Computed values

| formula | space group | system | theory | remark | ⁴⁷Ti quadrupolar coupling constant [MHz] |
|---|---|---|---|---|---|
| anatase TiO2 | I41/amd | Cr on Ti's site, charge 0, spin 1, about C2v symmetry, nucleus: Ti with 6 O at 1.86 to 2.04 Å, 3.02 Å from the atom with the most spin, mean of 2 alike | PBEsol on HSE06 geometries | not checked against measurements | 10.3 |